[HSE06 ΔSCF on r²SCAN+rVV10 geometries] hydroxylated monoclinic HfO₂(1̄11) surface (2.3 terminal OH/nm², 2.3 bridging OH/nm²), surface Hf atom (bonded to 6 O, and to Cl of the adsorbate; 1.9 Å below the adsorbate-free surface's top heavy atom; one of 3 alike) beside reacted GeCl4 (split into Cl3Ge (on Hf and O) and Cl (on Hf)), adsorbed at an areal density of 0.76/nm² (remark: its lab check passed, but had no case like this; its calibration, in a metal, may not carry over; other products may be lower; less sure for a transition metal in a compound): core-level Hf 4f7/2 binding energy (from the vacuum level of the adsorbate-free surface, calibrated to one measured line) = 21.40 eV